Simulation summary

| Crystal | System | Functional | Remark | Core-level Mo 3d5/2 binding energy (from the Fermi level, calibrated to one measured line) [eV] | Core-level Mo 3d5/2 binding-energy shift (relative to the substrate's own line) [eV] |
|---|---|---|---|---|---|
| bare Mo(110) | surface Mo atom (bonded to H and 10 Mo, and to 2 C of the adsorbate; 0.1 Å above the adsorbate-free surface's top heavy atom) beside reacted GaEt3 (split into C4H10Ga (on Mo) and C2H5 (on Mo)), coverage 0.89 per nm² | RPBE ΔSCF on r²SCAN+rVV10 geometries | its lab check passed, but had no case like this; other products may be lower | 227.85 | -0.05 |